Computed values

[PBEsol on HSE06 geometries] quartz (SiO2) [P3_221, #154], defect pair of substitutional C on the O site and substitutional P on the Si site (C_O–P_Si), charge 0, spin 1/2, about C1 symmetry, nucleus: O with 2 Si at 1.60 to 1.62 Å, 2.77 Å from the atom with the most spin: isotropic hyperfine parameter a for ¹⁷O = -2.71 MHz, anisotropic ¹⁷O hyperfine coupling constant b (A∥ = a + 2b) = -1.11 MHz, C_Q(¹⁷O) = -5.00 MHz, ∫(ρ↑ − ρ↓) dV over the atom's Voronoi cell = 0.006 electrons
[PBEsol on HSE06 geometries] monoclinic HfO2, defect pair of substitutional Si on the Hf site and an O vacancy (Si_Hf–V_O), charge +1, spin 1/2, on the O site with 3 Hf at a mean 2.08 Å, about C1 symmetry, nucleus: O with 3 Hf at 2.04 to 2.11 Å, 3.53 Å from the atom with the most spin (remark: this charge is never the stable one): isotropic hyperfine parameter a for ¹⁷O = -12.3 MHz, anisotropic ¹⁷O hyperfine coupling constant b (A∥ = a + 2b) = -3.40 MHz, C_Q(¹⁷O) = 0.68 MHz, ∫(ρ↑ − ρ↓) dV over the atom's Voronoi cell = 0.054 electrons